DFT results

Calculations on monoclinic strontium tellurite (SrTeO3) [P2_1/m, no. 11] with DFT (PBEsol) (remark: doubtful) yield an electron effective mass of 1.25 m_0.
Calculations on an atomically thin sheet of monoclinic Hf3S4Se2 [Cm, no. 8] (layer count 1) with r2SCAN meta-GGA (remark: doubtful) yield an electron effective mass of 0.41 m_0.
Calculations on an atomically thin sheet of monoclinic Ga3InSe4 [Cm, no. 8] (thickness of 2 layers) with DFT-LDA yield an electron effective mass of 0.13 m_0.
Calculations on a sheet of Ga2TeSe [P63mc] (1 layer) with PBE+D3 yield an electron effective mass of 0.16 m_0.
Calculations on BaSe2 [C2/c] with DFT-LDA yield an electron effective mass of 0.14 m_0.
With DFT (PBE), we obtain for orthorhombic InAlBPAs2 [C222_1, no. 20] an electron effective mass of 0.13 m_0.
Calculations on rhombohedral BiSbSe2Te [R3m, no. 160] with optB88-vdW yield an electron effective mass of 0.12 m_0.
Calculations on trigonal NaK3Te2O6 [P-3, no. 147] with r2SCAN meta-GGA yield an electron effective mass of 1.19 m_0.
Calculations on Ge2SnSiO8 [Pm] with DFT (PBE) yield an electron effective mass of 0.25 m_0.
Calculations on orthorhombic WCu2S2Se2 [Fmm2, no. 42] with PBE+D3(BJ) (remark: doubtful) yield an electron effective mass of 1.14 m_0.
Calculations on an atomically thin sheet of monoclinic Bi3SbSe3Te3 [Pm, no. 6] (layer count 1) with PBE+D3(BJ) yield an electron effective mass of 0.10 m_0.
Calculations on monoclinic Cd4Se2STe [Pm, no. 6] with AM05 yield an electron effective mass of 0.06 m_0.
Calculations on CdZn4O5 [Cm] with DFT (PBE) yield an electron effective mass of 0.08 m_0.
With DFT (PBEsol), we obtain for tetragonal diindium pentatelluride (In2Te5) [I4/m, no. 87] an electron effective mass of 0.30 m_0.
With DFT-LDA, we obtain for triclinic In2AsO5 [P-1, no. 2] an electron effective mass of 0.60 m_0.
Calculations on trigonal HfSiC2 [P3m1, no. 156] with GLLB-SC yield an electron effective mass of 0.42 m_0.
Calculations on monoclinic Al4ScYN6 [Cm, no. 8] with DFT (PBE) yield an electron effective mass of 0.42 m_0.
Calculations on rhombohedral Sn2AuIrZr2 [R3m, no. 160] with DFT (PBE) yield an electron effective mass of 0.62 m_0.
With SCAN, we obtain for B4P3N [P-43m] an electron effective mass of 0.44 m_0.
Calculations on orthorhombic aluminum niobate (AlNbO4) [Pbcn, no. 60] with r2SCAN+rVV10 yield an electron effective mass of 1.03 m_0.
With DFT-LDA, we obtain for monoclinic Bi4SeS3I4 [Pm, no. 6] an electron effective mass of 0.27 m_0.
With GLLB-SC, we obtain for hexagonal Mg2PCl [P-6m2, no. 187] an electron effective mass of 0.37 m_0.
With DFT (PBE), we obtain for cubic Cd4Te3Se [P-43m, no. 215] an electron effective mass of 0.05 m_0.
With DFT (PBEsol), we obtain for tetragonal Zr2Hf2SiGe3O16 [P-4m2, no. 115] an electron effective mass of 0.59 m_0.
With revPBE, we obtain for monoclinic Zn3Be2Se2Te3 [Cm, no. 8] an electron effective mass of 0.14 m_0.
With DFT (PBE), we obtain for monoclinic SnSiO4 [C2, no. 5] an electron effective mass of 0.68 m_0.
Calculations on tetragonal BiMgSbO6 [P4_2nm, no. 102] with DFT-LDA (remark: doubtful: the gap is so narrow that the bands may be inverted) yield an electron effective mass of 0.20 m_0.
With DFT (PBE), we obtain for ScInAl2O6 [R3] an electron effective mass of 0.41 m_0.
With r2SCAN+D3(BJ), we obtain for monoclinic Sn2SSe3 [Pc, no. 7] (remark: doubtful) an electron effective mass of 0.35 m_0.
Calculations on molybdenum trioxide-II [P2_1/m, no. 11] with rev-vdW-DF2 yield an electron effective mass of 0.96 m_0.
With DFT (PBE), we obtain for monoclinic ZnCd2Mg3O6 [C2/m, no. 12] an electron effective mass of 0.23 m_0.
With PBE+U, we obtain for β-lithium phosphate an electron effective mass of 0.61 m_0.